| Compound | Space group | System | expt. | Method | Remark | Result |
|---|---|---|---|---|---|---|
| LaTaO4 (lanthanum tantalate) | Cmc21, #36 | +3% (100) biaxial strain | - | PBEsol | - | strain energy 15.21 meV per atom; average of the two in-plane principal stresses (tension taken as positive) 5.727 GPa |
| TaV3P2 | I4mm, #107 | - | - | HSE12s | without LO-TO splitting | top zone-centre optical mode 472 cm⁻¹ |
| Ga2Al4N3As3 | Cm, #8 | -0.8% strain applied along the [100] axis | - | PET-MAD-S 1.6 (machine-learned potential) | - | lowest optical phonon frequency at Γ (imaginary shown as negative) 69.00 cm⁻¹ |
| RbMg4P3 | P4/mmm | - | - | PET-OMat-S (machine-learned potential) | - | elastic modulus C44 6.43 GPa; ν_VRH 0.256 |
| double perovskite tricalcium tungstate | - | - | - | HSE06 | - | lowest optical phonon frequency at Γ (imaginary shown as negative) 77.29 cm⁻¹ |
| beta-tin | I41/amd, #141 | (100)-plane biaxial strain: +1.6%, cell clamped out of plane | Sn (β-Sn, I41/amd): highest zone-centre phonon 126.6 cm⁻¹ (Γ5 mode, zero-pressure value of fit to pressure data, Raman spectroscopy) | LDA | without LO-TO splitting | top zone-centre optical mode 122 cm⁻¹ |
| CsCaInBr2Cl4 | C2, #5 | - | - | PBEsol | - | ΔH_f -1.77 eV per atom |
| B2PAs | P-4m2 | - | - | B3PW91 | - | theoretical band-gap energy 2.34 eV |
| Rh2As2SeS | P21, #4 | - | - | DD-r2SCANH | - | theoretical band-gap energy 1.47 eV |
| CdHgZn2Te4 | P-42m, #111 | - | - | SG4 | - | ΔH_f -0.28 eV per atom |
| Mg2Hg4STe5 | P3m1, #156 | - | - | PET-OMAD-S (machine-learned potential) | - | elastic modulus C44 9.30 GPa; ν_VRH 0.375; polycrystalline longitudinal sound velocity 2.901 km s⁻¹; shear sound speed (polycrystalline) 1.298 km s⁻¹; Debye temperature from elastic wave velocities 136.6 K |
| BiTeCl | P63mc | - | - | PET-OMAD-S+D3(BJ) (machine-learned potential) | - | cell volume per atom 30.1 Å³/atom |
| La2Co4AsP3 | Amm2, #38 | - | - | BLYP | - | near-Fermi-level density of states (DOS, window half-width ≈ 0.2 eV) 0.682 states/eV per atom; electron spin polarization in an energy window around E_F 19.18 %; maximum spin magnetic moment on a single atom 0.602 Bohr magnetons |
| MgZrTeO6 | P312, #149 | +2% (11-20) biaxial strain | - | rSCAN | - | theoretical band-gap energy 3.09 eV |
| RbK3Na2As2 | P3m1, #156 | -3% strain along the [11-20] axis, no transverse cell relaxation | - | r2SCAN | - | strain energy 3.567 meV per atom; stress along the uniaxial loading direction (positive for tension) -1.188 GPa |
| CaLaPdCu | Amm2, #38 | - | - | r2SCAN+rVV10 | - | cell volume per atom 24.1 Å³/atom |